{"compound": "SnTe(100) with a TaB2(10-12) overlayer", "method": "r²SCAN+rVV10", "remark": "this method failed a lab check: work of separation", "work of separation [J/m²]": 2.13}